Crystal, Case, Method, Remark, "Log10 of the Eyring rate per bond in s⁻¹ (80 °C, 1 mol/L of preassociated etchant)"
OH⁻-mediated Ge–Si bond breaking with N(CH3)4⁺ participation in the SiGe model compound GeH2(SiH3)-SiH3 in water, "explicit solvation by 3 extra waters, 1 molar etchant in preassociated form, direct channel, not via an adduct", r2SCAN-D4/SMD//B3LYP-D4, this method missed its lab check; the change with temperature is unreliable; ωB97M-V's barriers for Ge and SiGe are far above those from measured etch rates, -5.8
Si-Si oxidation step for Si in HCl/H2O2/H2O solution (cluster model: Si(SiH3)(OH)2-SiH3), "microsolvated by 3 additional waters, 1 M etchant with its components preassociated, oxidation via a stepwise route", ωB97M-V/C-PCM//B3LYP-D4, this method missed its lab check; the change with temperature is unreliable, -1.2